Relaxed structures from a DFT study of one Cs atom on free-standing monolayer 1H-WSe2 with a vacancy of one W and three of its Se neighbours (cut from the upper face)

They can include metastable forms and reference structures, such as a clean host or a free molecule. Learned potentials proposed many of the starting structures, and made any amorphous part.

A slab (CsSe51W26, net moment 1 μB), relaxed in r2SCAN+rVV10:
78
Lattice="14.8463 8.5715 0 -14.8463 8.5715 0 0 0 17" pbc="T T F"
Se -1.678 4.837 5.86
Se 1.678 4.81 5.888
Se 9.836 7.573 5.881
Se 11.602 10.424 5.913
Se -3.305 13.28 5.934
Se 0.039 1.827 5.954
Se -4.957 4.71 6.005
Se 4.924 4.713 5.979
Se -9.946 7.556 6.002
Se -6.621 7.573 6.019
Se -3.328 7.614 5.987
Se 3.305 7.628 5.988
Se 6.576 7.6 5.992
Se -0.002 7.667 5.954
Se -11.608 10.339 5.99
Se -8.288 10.424 5.997
Se -4.977 10.44 5.992
Se -1.655 10.487 5.99
Se 1.652 10.497 5.999
Se 4.957 10.478 6.019
Se 8.264 10.458 6.009
Se -6.635 13.285 5.978
Se 0.054 13.378 5.98
Se 3.293 13.367 6.017
Se 6.584 13.311 6.051
Se -1.355 16.281 6.369
W -1.511 2.954 7.432
W 1.542 2.942 7.493
W 11.503 8.396 7.489
W -3.286 5.686 7.635
W -0.006 5.718 7.569
W 3.28 5.701 7.635
W 6.569 5.683 7.643
W 8.261 8.527 7.647
W -1.664 8.57 7.638
W 1.648 8.577 7.647
W -9.949 11.384 7.641
W 9.971 11.357 7.634
W -1.715 14.233 7.579
W -4.952 14.265 7.606
W -6.586 5.674 7.693
W -11.562 8.452 7.705
W -8.283 8.527 7.673
W -4.967 8.547 7.669
W 4.945 8.56 7.67
W -6.631 11.386 7.654
W -3.328 11.414 7.654
W -0.01 11.446 7.656
W 3.299 11.434 7.676
W 6.617 11.393 7.694
W 1.651 14.288 7.699
W 4.918 14.279 7.71
Se 1.181 16.444 8.717
Se -2.99 1.734 9.144
Se 3.105 1.9 9.237
Se -1.584 4.702 9.249
Se -4.893 4.682 9.316
Se 1.574 4.737 9.263
Se 4.915 4.72 9.304
Se -6.608 7.59 9.343
Se -3.294 7.587 9.311
Se -0.011 7.597 9.278
Se 3.282 7.597 9.316
Se 6.604 7.586 9.316
Se 9.955 7.572 9.287
Se 8.322 10.425 9.32
Se -8.302 10.453 9.318
Se -4.971 10.459 9.327
Se -1.661 10.471 9.311
Se 1.628 10.477 9.321
Se 4.948 10.457 9.348
Se -6.606 13.314 9.288
Se -3.327 13.352 9.303
Se -0.083 13.404 9.317
Se -9.94 7.624 9.38
Se 3.235 13.335 9.365
Se 6.602 13.302 9.359
Cs -0.001 1.891 11.139

A slab (CsSe51W26, net moment 1 μB), relaxed in r2SCAN+rVV10:
78
Lattice="14.8463 8.5715 0 -14.8463 8.5715 0 0 0 17" pbc="T T F"
Se -3.236 1.89 5.918
Se -1.651 4.844 5.885
Se 1.683 4.8 5.937
Se 9.809 7.614 5.865
Se -3.336 13.291 5.891
Se 8.195 4.747 5.958
Se -4.935 4.763 6.014
Se 4.927 4.768 5.994
Se -9.939 7.614 6.021
Se -6.606 7.617 6.023
Se -3.304 7.654 5.996
Se 0.014 7.682 5.982
Se 3.307 7.668 5.996
Se 6.578 7.653 5.991
Se -11.568 10.415 5.984
Se -8.274 10.47 6.003
Se -4.964 10.472 5.991
Se -1.629 10.528 5.982
Se 1.665 10.544 6
Se 4.968 10.526 6.024
Se 8.279 10.517 6.01
Se 3.319 13.414 6.007
Se 0.077 13.46 5.992
Se -1.573 16.203 5.957
Se -8.246 4.792 6.055
Se 0.06 1.613 6.372
W 11.524 8.409 7.436
W -1.53 2.99 7.493
W -1.788 14.343 7.496
W -4.859 2.835 7.639
W 1.654 2.946 7.583
W 0.006 5.734 7.61
W 6.582 5.734 7.641
W 9.882 5.724 7.572
W -1.648 8.619 7.646
W 8.269 8.581 7.639
W -3.307 11.458 7.638
W 0.003 11.502 7.644
W 4.919 2.863 7.66
W -6.569 5.722 7.698
W -3.264 5.732 7.651
W -9.917 5.751 7.714
W 3.288 5.753 7.658
W -11.558 8.577 7.702
W -8.262 8.576 7.679
W -4.951 8.587 7.673
W 1.661 8.627 7.658
W 4.951 8.607 7.673
W -6.614 11.434 7.65
W 6.63 11.445 7.697
W 3.31 11.488 7.677
W 1.732 14.365 7.708
Se -13.661 7.907 8.719
Se 11.842 10.299 9.148
Se -0.104 13.51 9.241
Se 3.187 1.948 9.321
Se -4.877 4.73 9.324
Se -1.591 4.743 9.291
Se 1.61 4.783 9.306
Se 4.937 4.781 9.315
Se 8.251 4.789 9.281
Se -3.278 7.637 9.32
Se 0.003 7.641 9.292
Se 6.618 7.638 9.315
Se 9.973 7.599 9.253
Se 3.293 7.654 9.33
Se -8.269 10.501 9.325
Se -4.948 10.509 9.32
Se -1.641 10.533 9.307
Se 1.632 10.541 9.322
Se 4.959 10.506 9.347
Se 8.335 10.475 9.32
Se -3.326 13.418 9.266
Se -8.229 4.781 9.363
Se -6.592 7.636 9.351
Se -9.941 7.681 9.369
Se 3.262 13.376 9.383
Cs 13.198 7.625 11.135

A slab (CsSe51W26, net moment 1 μB), relaxed in r2SCAN+rVV10:
78
Lattice="14.8463 8.5715 0 -14.8463 8.5715 0 0 0 17" pbc="T T F"
Cs 1.617 16.188 5.845
Se 9.809 7.597 7.618
Se -3.338 13.272 7.643
Se -1.657 4.819 7.651
Se 1.675 4.777 7.701
Se 6.574 7.627 7.749
Se 0.009 7.656 7.748
Se 11.586 10.45 7.664
Se -1.627 10.512 7.748
Se -6.652 13.299 7.717
Se -1.577 16.185 7.726
Se -4.939 4.747 7.775
Se 4.919 4.739 7.757
Se -8.242 4.766 7.82
Se -9.938 7.579 7.794
Se -6.607 7.597 7.786
Se -3.305 7.635 7.757
Se 3.303 7.641 7.762
Se -11.582 10.374 7.766
Se -8.276 10.449 7.763
Se -4.964 10.453 7.753
Se 1.665 10.517 7.763
Se 4.965 10.499 7.788
Se 8.273 10.494 7.77
Se 3.325 13.391 7.783
Se 0.082 13.452 7.775
Se 0.051 1.604 8.132
W 11.507 8.416 9.199
W -1.57 2.954 9.257
W 9.887 5.708 9.326
W -1.802 14.318 9.26
W -4.865 2.817 9.399
W 1.644 2.931 9.352
W -3.268 5.713 9.413
W 0 5.705 9.376
W 3.28 5.725 9.422
W 6.578 5.71 9.4
W -8.262 8.558 9.443
W -4.951 8.568 9.435
W -1.652 8.6 9.409
W 1.657 8.604 9.422
W 4.951 8.579 9.435
W 8.269 8.553 9.395
W -9.929 11.405 9.424
W -6.617 11.414 9.408
W -3.309 11.448 9.397
W 0.011 11.482 9.41
W 3.305 11.457 9.443
W -9.906 5.718 9.486
W -6.571 5.702 9.462
W -11.576 8.517 9.486
W 6.628 11.42 9.46
W 1.751 14.368 9.497
Se 1.19 16.44 10.569
Se 11.82 10.273 10.922
Se 8.255 4.773 11.037
Se 9.981 7.582 11.009
Se -3.325 13.41 11.032
Se -0.116 13.497 11.004
Se 3.179 1.919 11.084
Se -4.879 4.709 11.088
Se -1.602 4.711 11.051
Se -8.221 4.751 11.133
Se 1.601 4.76 11.077
Se 4.935 4.754 11.076
Se -6.591 7.618 11.115
Se -3.28 7.619 11.084
Se -0.004 7.618 11.055
Se 3.291 7.628 11.093
Se 6.622 7.611 11.075
Se -9.931 7.653 11.137
Se 8.335 10.446 11.079
Se -8.269 10.482 11.088
Se -4.948 10.495 11.079
Se -1.643 10.521 11.067
Se 1.629 10.516 11.091
Se 4.959 10.476 11.111
Se 3.27 13.342 11.155

A slab (CsSe51W26, net moment 1 μB), relaxed in r2SCAN+rVV10:
78
Lattice="14.8463 8.5715 0 -14.8463 8.5715 0 0 0 17" pbc="T T F"
Cs 12.409 7.794 5.531
Se -1.653 4.863 7.943
Se -3.226 1.895 8.003
Se 0.066 1.871 8.033
Se 1.707 4.839 7.966
Se 9.867 7.615 8.009
Se 0.023 7.697 8.035
Se -3.265 13.338 8.049
Se -4.937 4.747 8.089
Se 4.954 4.749 8.066
Se -8.243 4.777 8.137
Se -9.918 7.595 8.094
Se -6.595 7.611 8.103
Se -3.301 7.649 8.068
Se 6.598 7.637 8.085
Se 3.329 7.663 8.072
Se -11.578 10.379 8.072
Se -8.256 10.462 8.084
Se -4.948 10.48 8.084
Se -1.629 10.526 8.084
Se 1.675 10.533 8.09
Se 4.974 10.516 8.108
Se 8.277 10.494 8.101
Se -6.6 13.328 8.082
Se 0.081 13.423 8.083
Se 3.309 13.408 8.124
Se -1.249 16.357 8.7
W -1.504 2.984 9.525
W 1.576 2.977 9.576
W 0.02 5.745 9.646
W 11.518 8.488 9.632
W -4.861 2.825 9.723
W 4.925 2.846 9.726
W -3.257 5.72 9.713
W 3.3 5.734 9.716
W 6.592 5.722 9.735
W 9.925 5.734 9.722
W -1.638 8.6 9.72
W 1.67 8.608 9.73
W 8.273 8.568 9.748
W -6.602 11.422 9.746
W -1.662 14.229 9.733
W -9.9 5.747 9.801
W -6.564 5.712 9.775
W -11.533 8.503 9.797
W -8.252 8.566 9.76
W -4.939 8.58 9.752
W 4.964 8.596 9.758
W -3.303 11.449 9.751
W 6.634 11.433 9.782
W 0.018 11.48 9.753
W 3.321 11.466 9.769
W 1.667 14.322 9.815
Se -13.602 7.909 10.851
Se -2.984 1.816 11.263
Se 3.129 1.948 11.33
Se -1.554 4.728 11.331
Se 1.596 4.76 11.345
Se -4.869 4.724 11.398
Se -8.217 4.771 11.447
Se 4.932 4.754 11.389
Se 8.259 4.777 11.386
Se -6.579 7.625 11.428
Se -3.266 7.615 11.393
Se 0.013 7.619 11.359
Se 3.3 7.625 11.401
Se 6.616 7.623 11.412
Se 9.963 7.623 11.397
Se -8.277 10.49 11.408
Se -4.946 10.485 11.417
Se -1.636 10.494 11.401
Se 1.654 10.499 11.412
Se 4.97 10.491 11.439
Se 8.337 10.471 11.413
Se -3.311 13.37 11.423
Se -0.034 13.407 11.448
Se -9.911 7.668 11.469
Se 3.271 13.367 11.462

A slab (CsSe51W26, net moment 1 μB), relaxed in r2SCAN+rVV10:
78
Lattice="14.8463 8.5715 0 -14.8463 8.5715 0 0 0 17" pbc="T T F"
Cs -0.535 2.519 5.532
Se 9.803 7.574 7.941
Se 1.658 4.732 8.049
Se -1.668 4.794 8.007
Se 11.588 10.42 8.002
Se -3.343 13.248 7.965
Se -6.66 13.277 8.034
Se -1.592 16.153 8.032
Se -4.955 4.73 8.1
Se 4.91 4.722 8.083
Se -9.963 7.576 8.123
Se -6.625 7.579 8.107
Se -3.321 7.613 8.084
Se -0.002 7.626 8.081
Se 3.291 7.618 8.082
Se 6.566 7.608 8.067
Se -11.59 10.364 8.082
Se -8.289 10.428 8.089
Se -4.977 10.431 8.071
Se -1.642 10.481 8.066
Se 1.652 10.493 8.083
Se 4.952 10.48 8.102
Se 8.261 10.476 8.087
Se 6.581 13.324 8.136
Se 0.063 13.411 8.071
Se 3.303 13.366 8.093
Se 0.05 1.478 8.696
W 11.505 8.383 9.524
W -1.596 2.927 9.63
W -4.97 14.256 9.646
W -1.795 14.292 9.576
W 1.687 2.898 9.731
W -3.289 5.697 9.746
W -0.009 5.684 9.72
W 6.574 5.692 9.719
W 8.258 8.535 9.712
W -1.665 8.575 9.734
W 1.648 8.581 9.745
W -6.625 11.395 9.729
W -3.322 11.421 9.715
W 9.965 11.371 9.722
W -0.007 11.458 9.725
W -6.59 5.684 9.781
W 3.274 5.71 9.75
W -11.576 8.541 9.814
W -8.275 8.536 9.768
W -4.968 8.548 9.757
W 4.941 8.561 9.751
W -9.939 11.39 9.752
W 3.296 11.437 9.758
W 6.613 11.402 9.773
W 1.71 14.31 9.796
W 4.913 14.274 9.8
Se 1.189 16.399 10.851
Se 9.968 7.556 11.33
Se 11.778 10.249 11.26
Se -3.329 13.384 11.344
Se -0.128 13.462 11.33
Se 3.213 1.9 11.447
Se -4.905 4.689 11.411
Se -1.626 4.707 11.396
Se 4.934 4.743 11.4
Se 1.605 4.756 11.421
Se -6.606 7.596 11.438
Se -3.299 7.604 11.411
Se -0.013 7.604 11.385
Se 3.287 7.615 11.416
Se 6.613 7.595 11.392
Se 8.316 10.428 11.397
Se -8.271 10.463 11.411
Se -4.959 10.475 11.4
Se -1.656 10.498 11.388
Se 1.618 10.497 11.407
Se 4.948 10.459 11.427
Se -6.598 13.325 11.358
Se 6.601 13.305 11.446
Se -9.947 7.63 11.461
Se 3.244 13.323 11.468

A slab (CsSe51W26, net moment 1 μB), relaxed in r2SCAN+rVV10:
78
Lattice="14.8463 8.5715 0 -14.8463 8.5715 0 0 0 17" pbc="T T F"
Se -3.257 1.883 6.447
Se -0.001 1.936 6.391
Se 3.255 1.884 6.446
Se -1.677 4.899 6.387
Se 1.675 4.899 6.387
Se -9.79 7.575 6.418
Se 9.789 7.575 6.419
Se -3.376 13.27 6.436
Se 3.374 13.269 6.436
Se -4.926 4.73 6.539
Se 4.924 4.73 6.539
Se -0.001 7.717 6.518
Se -8.281 10.454 6.545
Se -1.649 10.517 6.546
Se 1.647 10.517 6.546
Se 8.279 10.454 6.546
Se -6.663 13.291 6.544
Se 6.662 13.291 6.543
Se -0.001 13.366 6.451
Se -6.568 7.599 6.559
Se 6.567 7.599 6.56
Se -3.308 7.657 6.551
Se 3.306 7.657 6.552
Se -4.98 10.458 6.559
Se 4.978 10.458 6.559
Se -13.317 7.706 6.694
Se 13.32 7.708 6.703
W -1.511 3.016 7.948
W 1.509 3.015 7.948
W -11.461 8.4 8.01
W 11.459 8.4 8.013
W -1.796 14.287 8.024
W 1.794 14.288 8.022
W -0.001 5.748 8.108
W -9.881 5.705 8.15
W -6.556 5.69 8.216
W -3.268 5.715 8.183
W 3.266 5.715 8.183
W 6.553 5.69 8.217
W 9.879 5.705 8.152
W -8.258 8.535 8.203
W 8.256 8.535 8.204
W -4.95 8.57 8.234
W -1.655 8.615 8.208
W 1.653 8.615 8.208
W 4.948 8.57 8.234
W -9.974 11.377 8.169
W -6.639 11.397 8.22
W -3.325 11.449 8.204
W 3.323 11.449 8.204
W 6.637 11.397 8.22
W 9.971 11.378 8.17
W -0.001 11.512 8.181
Se -2.975 1.757 9.659
Se 2.972 1.756 9.657
Se -0.001 13.638 9.723
Se -1.567 4.719 9.794
Se 1.565 4.718 9.794
Se -9.955 7.58 9.839
Se -0.001 7.622 9.837
Se 9.952 7.579 9.841
Se -3.304 13.4 9.832
Se 3.301 13.4 9.831
Se -4.88 4.7 9.855
Se 4.877 4.7 9.855
Se -6.603 7.597 9.886
Se -3.278 7.61 9.876
Se 3.276 7.61 9.876
Se 6.601 7.597 9.887
Se -8.332 10.445 9.864
Se 8.329 10.445 9.864
Se -4.963 10.485 9.889
Se -1.638 10.545 9.863
Se 1.635 10.545 9.862
Se 4.96 10.486 9.889
Se -6.611 13.324 9.855
Se 6.609 13.325 9.854
Cs -0.002 0.009 10.613
